When the Ir-Ni-Cu-Al compound Ir<sub>2</sub>NiCuAl<sub>4</sub> (Amm2, orthorhombic) is calculated with DFT (PBEsol), the density of states within about 0.2 eV of the Fermi level is 0.309 states/eV per atom, the shear modulus (Hill average) is 84.12 GPa, the Young's modulus (Hill average) is 220.7 GPa, the Poisson's ratio (Hill average) is 0.311, the longitudinal speed of sound in a polycrystal is 5.577 km/s and the transverse speed of sound in a polycrystal is 2.918 km/s.

We ran DFT (PBEsol) on the Hf-Ir-Al compound HfIr<sub>5</sub>Al<sub>4</sub> (P4/mmm, tetragonal) (+1.5% uniaxial strain parallel to [001]) and found that its density of states within about 0.2 eV of the Fermi level is 0.217 states/eV per atom, its energy relative to the unstrained cell is 2.449 meV/atom and its uniaxial stress, positive in tension is 3.831 GPa.

We ran DFT (PBEsol) on the Hf-Ag compound HfAg (P4/nmm, tetragonal) ([100]–[001] shear strain: +0.75%) and found that its density of states within about 0.2 eV of the Fermi level is 0.525 states/eV per atom, its mean Fermi velocity is 5.008 10⁵ m/s, its energy relative to the unstrained cell is 0.283 meV/atom and its shear stress is 0.642 GPa.

When CrMoAs<sub>2</sub> (chromium molybdenum arsenide) (Pmc2<sub>1</sub>, orthorhombic) is calculated with r2SCAN meta-GGA, the density of states within about 0.2 eV of the Fermi level is 0.719 states/eV per atom.

We ran r2SCAN meta-GGA on the Ru-Ni compound RuNi<sub>5</sub> (Amm2, orthorhombic) (ε<sub>biax</sub> = +2.4% in the (010) plane) and found that its density of states within about 0.2 eV of the Fermi level is 1.203 states/eV per atom, its spin polarisation near the Fermi level is -58.39 % and its largest spin moment on one atom is 0.971 μB.

When Cu<sub>2</sub>HgSnS<sub>3</sub>Te (Cm, monoclinic) is calculated with optB88-vdW (remark: doubtful: the average over energy may be far from the value at the Fermi level itself, and can even change the other way), the density of states within about 0.2 eV of the Fermi level is 0.043 states/eV per atom.

We ran HSE06+D3(BJ) on TiPt2Se3Te3 (P3m1) (on the lattice of HfPt2Se3Te3) and found that its density of states within about 0.2 eV of the Fermi level is 0.186 states/eV per atom.

We ran r2SCAN-L on the Au-Ag-Bi compound Au<sub>2</sub>Ag<sub>6</sub>Bi (Immm, orthorhombic) (remark: doubtful: the k-mesh, or the interpolation on it, may be too coarse) and found that its density of states within about 0.2 eV of the Fermi level is 0.259 states/eV per atom.

We ran MS0 on IrO3 (R-3c) (+2% biaxial strain in the (11-20) plane) and found that its density of states within about 0.2 eV of the Fermi level is 0.469 states/eV per atom.

When the Au-Pd-Sn compound Au<sub>2</sub>PdSn<sub>4</sub> (R-3m, rhombohedral) is calculated with DFT (PBEsol), the density of states within about 0.2 eV of the Fermi level is 0.427 states/eV per atom, the shear modulus (Hill average) is 19.02 GPa, the Young's modulus (Hill average) is 53.25 GPa, the elastic constant C11 is 113.1 GPa, the elastic constant C12 is 78.97 GPa and the elastic constant C13 is 71.94 GPa.

When CoGe<sub>2</sub> (cobalt germanide) (P4<sub>2</sub>/mnm, tetragonal) (ε<sub>biax</sub> = +1% in the (001) plane) is calculated with r2SCAN+SOC, the density of states within about 0.2 eV of the Fermi level is 0.463 states/eV per atom.

When BaIr<sub>2</sub>BAs (I4mm, tetragonal) ([110]–[001] shear strain: +1.8%) is calculated with r2SCAN+rVV10, the density of states within about 0.2 eV of the Fermi level is 0.273 states/eV per atom.

When the Y-Co-Sn compound Y<sub>3</sub>Co<sub>2</sub>Sn<sub>4</sub> (P-6, hexagonal) is calculated with rMS-RPBEl, the density of states within about 0.2 eV of the Fermi level is 0.333 states/eV per atom.

We ran AM05 on Ba<sub>2</sub>Pt<sub>2</sub>Pd<sub>2</sub>P<sub>3</sub> (barium platinum palladium phosphide) (I-4m2, tetragonal) and found that its density of states within about 0.2 eV of the Fermi level is 0.442 states/eV per atom.

When Pd3Ag2 (P4/mmm) (+2% biaxial strain in the (001) plane) is calculated with DFT-LDA (remark: doubtful), the density of states within about 0.2 eV of the Fermi level is 0.884 states/eV per atom.

When FeB-type MnB (ε<sub>biax</sub> = +0.75% in the (010) plane) is calculated with DFT-LDA, the density of states within about 0.2 eV of the Fermi level is 0.757 states/eV per atom, the spin polarisation near the Fermi level is 36.36 % and the largest spin moment on one atom is 1.769 μB.

We ran LDA+SOC on VMn<sub>2</sub>Ge (vanadium manganese germanide) (P4/mmm, tetragonal) (ε<sub>biax</sub> = -2.4% in the (100) plane) and found that its density of states within about 0.2 eV of the Fermi level is 0.906 states/eV per atom, its largest spin moment on one atom is 0.487 μB and its largest orbital moment on one atom, in size is 0.009 μB.

When the Gd-Cu-In compound Gd<sub>2</sub>Cu<sub>2</sub>In (P4/mbm, tetragonal) is calculated with DFT (PBEsol), the density of states within about 0.2 eV of the Fermi level is 0.769 states/eV per atom, the shear modulus (Hill average) is 32.74 GPa, the Young's modulus (Hill average) is 85.87 GPa, the elastic constant C11 is 111.1 GPa, the elastic constant C12 is 54.98 GPa and the elastic constant C13 is 63.71 GPa.

We ran r2SCAN meta-GGA on In<sub>5</sub>PSb<sub>4</sub> (Cmmm, orthorhombic) and found that its density of states within about 0.2 eV of the Fermi level is 0.448 states/eV per atom.

We ran DFT (PBEsol) on the Ba-Eu-Ir-Zn compound BaEuIrZn<sub>6</sub> (P3m1, trigonal) (in the unit cell of BaCaIrZn<sub>6</sub>) and found that its density of states within about 0.2 eV of the Fermi level is 0.669 states/eV per atom, its spin polarisation near the Fermi level is 28.12 % and its largest spin moment on one atom is 6.743 μB.

We ran PBEsol+SOC on D022 VNi<sub>3</sub> (I4/mmm, tetragonal) and found that its density of states within about 0.2 eV of the Fermi level is 0.669 states/eV per atom.

We ran DFT-LDA on Re<sub>2</sub>SnS<sub>6</sub> (rhenium tin sulfide) (P3m1, trigonal) and found that its density of states within about 0.2 eV of the Fermi level is 0.469 states/eV per atom.

When the Ni-In compound Ni<sub>3</sub>In<sub>2</sub> (P-3m1, trigonal) (in the unit cell of Ag<sub>3</sub>In<sub>2</sub>) is calculated with MS0, the density of states within about 0.2 eV of the Fermi level is 1.167 states/eV per atom, the spin polarisation near the Fermi level is -50.84 % and the largest spin moment on one atom is 1.144 μB.

We ran HSE06 hybrid DFT on BaYMn<sub>4</sub>P<sub>4</sub> (barium yttrium manganese phosphide) (P4/mmm, tetragonal) (at a pressure of 3 GPa) and found that its density of states within about 0.2 eV of the Fermi level is 0.280 states/eV per atom, its spin polarisation near the Fermi level is -30.60 % and its largest spin moment on one atom is 4.129 μB.

When Co<sub>3</sub>Ge<sub>2</sub>Se<sub>2</sub> (R-3m, rhombohedral) is calculated with DFT-LDA, the density of states within about 0.2 eV of the Fermi level is 0.670 states/eV per atom.

When D019 Fe<sub>3</sub>Ga is calculated with r2SCAN meta-GGA (remark: doubtful: the average over energy may be far from the value at the Fermi level itself, and can even change the other way), the density of states within about 0.2 eV of the Fermi level is 0.501 states/eV per atom.

When Mg<sub>2</sub>Al<sub>6</sub>N (magnesium aluminum nitride) (Fm-3m, cubic) (in the unit cell of Mg<sub>2</sub>Sc<sub>6</sub>N) is calculated with rMS-RPBEl, the density of states within about 0.2 eV of the Fermi level is 0.365 states/eV per atom.

We ran r2SCAN meta-GGA on AgFe<sub>2</sub>SbTe<sub>4</sub> (I-42m, tetragonal) (remark: not the ground state) and found that its density of states within about 0.2 eV of the Fermi level is 0.752 states/eV per atom, its spin polarisation near the Fermi level is -59.32 %, its shear modulus (Hill average) is 11.14 GPa, its Young's modulus (Hill average) is 29.51 GPa, its elastic constant C11 is 40.11 GPa and its elastic constant C12 is 24.63 GPa.

When SnCdTeSe (P4/mmm) is calculated with DFT-LDA, the density of states within about 0.2 eV of the Fermi level is 0.184 states/eV per atom and the mean Fermi velocity is 7.460 10⁵ m/s.

We ran HSE06 hybrid DFT on SrCaN<sub>4</sub> (strontium calcium nitride) (C2, monoclinic) (at a pressure of 2 GPa) and found that its density of states within about 0.2 eV of the Fermi level is 0.382 states/eV per atom.

We ran DFT (PBEsol) on Hg<sub>4</sub>SnSe<sub>2</sub>Te<sub>3</sub> (R3m, rhombohedral) and found that its density of states within about 0.2 eV of the Fermi level is 0.295 states/eV per atom.

When PtAuBi2 (P-3m1) is calculated with HSE06 hybrid DFT, the density of states within about 0.2 eV of the Fermi level is 0.329 states/eV per atom and the mean Fermi velocity is 8.315 10⁵ m/s.